Calculated properties

[HISS] rhombohedral WMo5N6 (R32, #155), neutral Mo vacancy (site 3 of 3), supercell size: 48 atoms: density of states within about 0.4 eV of the Fermi level = 0.399 states/eV per atom
[PBEsol] tetragonal CsAgBr2Cl (I4/mmm, #139), neutral Cl vacancy, supercell size: 30 atoms (remark: doubtful: the moment doesn't fit the electron count, so bands are partly filled on this k-mesh): net spin moment of the cell = 0.885 μB, largest spin moment on one atom = 0.063 μB
[r2SCAN+SOC] monoclinic Zr8C3N4 (C2/m, #12), neutral Zr vacancy (next to 3 C and 3 N), supercell size: 30 atoms: density of states within about 0.4 eV of the Fermi level = 0.283 states/eV per atom
[LDA] monoclinic MoSn3S4Te4 (Cm, #8), Se replacing Te (4-fold site), on 1 of 8 sublattice sites: substitution energy = -0.38 eV
[PBEsol] orthorhombic TaNiGe (001) surface (Pnma, #62), film 7.1 angstroms in thickness: density of states within about 0.2 eV of the Fermi level = 0.912 states/eV per atom
[PBEsol] tetragonal Ru2RhAl3 (110) surface (P4/mmm, #123), film 4.2 angstroms in thickness: density of states within about 0.2 eV of the Fermi level = 1.213 states/eV per atom
[optB88-vdW] CoRh7Al8 (Fd-3m), far pair: density of states within about 0.4 eV of the Fermi level = 0.367 states/eV per atom
[MACE-MPA-0 (machine-learned potential)] monoclinic Mg2CdO3 (010) surface (Cc, #9), film 15.1 angstroms in thickness: surface energy = 1.03 J/m²
[r²SCAN] tetragonal Fe4CoNi15 (P4/mmm, #123): formation energy = -0.10 eV per atom
[LDA] tetragonal ErAu4 (I4/m, #87): magnetic moment = 0.50 μB per atom
[r2SCAN+SOC] monoclinic ZrWMoN2 (010) surface (Cc, #9), film 5.2 angstroms in thickness: density of states within about 0.2 eV of the Fermi level = 0.404 states/eV per atom
[LDA] trigonal Ge3N4 (P31c, #159), Cu replacing Ge (site 2 of 2), on 1 of 12 sublattice sites (remark: doubtful: the moment doesn't fit the electron count, so bands are partly filled on this k-mesh): net spin moment of the cell = 2.556 μB, largest spin moment on one atom = 0.621 μB
[PBEsol+DMFT] triclinic Hf2VTe6 (P-1, #2): largest lasting moment of a d shell in the paramagnet = 1.908 μB, largest instantaneous moment of a d shell = 2.456 μB
[r²SCAN] orthorhombic ErSnGe (Cmcm, #63): density of states within about 0.2 eV of the Fermi level = 1.514 states/eV per atom, spin polarisation near the Fermi level = -74.78 %, largest spin moment on one atom = 2.917 μB
[r²SCAN] cubic ordered Cd0.75Hg0.25S (P-43m, #215), Al replacing Hg, on 1 of 4 sublattice sites (remark: doubtful): substitution energy = -1.60 eV
[LDA] rhombohedral MoSSe (R3m, #160), ultrathin sheet, layer count 4: electron effective mass = 0.67 electron masses
[HSE06] InGa3PAs3 (Amm2): calculated widest gap near the Fermi level = 0.846 eV, calculated gap between filled and empty levels = 0.846 eV
[HSE06] tetragonal ordered BaIn2Ge0.5Sn1.5 (P-4m2, #115), neutral Ge-on-In antisite (site 1 of 3), 30-atom supercell, elemental reference states (remark: doubtful: it includes the strain energy of another functional's geometry): formation energy = 0.57 eV
[OFR2] ScZr2InN (P4/mmm), neutral Sc-on-Zr antisite, 30-atom cell, from the pure elements (remark: doubtful: it includes the strain energy of another functional's geometry): formation energy = -0.52 eV
[LDA] MgNi2In, slab model of the (10-10) surface, thickness: approx. 11 Å, indexing: ordered cell, substitution: Al for outermost In: calculated band gap = 0.00 eV
[SOGGA] tetragonal Ge11Si (P-4m2, #115), neutral Ge vacancy (site 5 of 6), Ge-rich limit, 48-atom supercell (remark: doubtful: it includes the strain energy of another functional's geometry): formation energy = 2.39 eV
[HSE06] rhombohedral Ca3MnNiO6 (R-3c, #167), neutral Mn-on-Ni antisite, supercell size: 44 atoms (remark: not the ground state): calculated widest gap near the Fermi level = 3.010 eV, calculated gap between filled and empty levels = 3.010 eV, net spin moment of the cell = 23 μB, largest spin moment on one atom = 4.361 μB
[PBEsol] rhombohedral Zr2Ti2Cr3N7 (R3m, #160), S replacing N (site 4 of 7), with 4.76% sulfur: density of states within about 0.4 eV of the Fermi level = 0.423 states/eV per atom, spin polarisation near the Fermi level = 13.34 %, net spin moment of the cell = 20.35 μB, largest spin moment on one atom = 2.257 μB
[MN15-L] tetragonal BaMg2AgIn (I4mm, #107), neutral O at an interstitial site, supercell size: 45 atoms: density of states within about 0.4 eV of the Fermi level = 0.687 states/eV per atom